Computed values

Task: estimate the HSE06 result for C_O point defect close to the interface of amorphous Al₂O₃ on amorphous InGaZn₄O₇ (z = 1.9 Å into amorphous InGaZn₄O₇, with z = 0 at interface 1) (remark: one site in one model; one charge is only metastable; the glass itself may hold the carrier; includes a wider rearrangement of the stack; this method missed its lab check).
Answer: transition level above valence band of amorphous InGaZn4O7 (+2/+1) 2.77 eV

Task: estimate the HISS result for interstitial oxygen near the interface between amorphous HfO₂ and the underlying amorphous InGaZn₄O₇ (site in a-InGaZn₄O₇ at 0.5 Å from interface no. 1, bound to 2 O in the +2 state and to 2 Hf plus 1 Zn in the -2 state) (remark: one site in one model; includes a wider rearrangement of the stack; the defect moves or rebonds away from this site; the same calculation in HSE06 missed its lab check).
Answer: transition level above valence band of amorphous InGaZn4O7 (0/-2) 2.54 eV